According to PBEsol ΔSCF on r2SCAN+rVV10 geometries, a surface Ru atom (bonded to 6 Al and 4 Ru, and to 2 Cl of the adsorbate; 0.2 Å above the adsorbate-free surface's top heavy atom) beside reacted SOCl2 (split into OS (on Al and Ru) and 2 × Cl (on Al and Ru)) on bare RuAl(110) surface (adsorbed at a surface density of 1.00 × 10¹⁴ per cm²) (remark: its lab check passed, but had no case like this; other products may be lower) has a Ru 3d5/2 chemical shift referenced to the substrate's own Ru 3d5/2 line of 0.17 eV.